Computed values

compound, symmetry, case, theory, remark, WF [eV]
Ba2In3Bi2, -, "(100) film, about 12 Å thick (on the ordered crystal's own axes), with Pb for the outermost Bi", BEEF-vdW, -, 3.18
(001) P1 Pt1 S1 surface, P213, 8.7 Å thick film, PBEsol, -, 5.30
PtB, I4/mmm, "(100) surface, 5.7 Å film", r²SCAN+D3(BJ)-ATM+SOC, doubtful, 4.99
(101) Pd1 Sr2 surface, I4/mcm, 5.1 Å thick film, r²SCAN+SOC, -, 2.48
Mn3Pt, Pm-3m, "(311) surface, 6.5 Å film", HSEsol, doubtful, 4.06
(100) Mn1 Pd10 surface, C2/m, 13.4 Å thick film, HSE06, -, 4.76
(110) Sr1 Tl1 surface, Pm-3m, 11.4 Å thick film, PBEsol, -, 2.99
(10-10) Ir1 Pd1 Rh1 surface, P-3m1, 4.7 Å thick film, r²SCAN+SOC, -, 5.15
Co1 Pt3 Se8, R-3m, "two-dimensional (2D) nanosheet, number of layers: 2", SG4, -, 5.31
(010) Ce1 Ru1 Sn1 surface, C2/m, 9.5 Å thick film, r²SCAN, -, 3.78
Ti2Cu3Al, Cmmm, "(010) surface, 19.0 Å film", PBEsol, -, 3.95
Rh2Cu2Zn3, R-3m, "(0001) surface, 6.0 Å film", r²SCAN, -, 4.55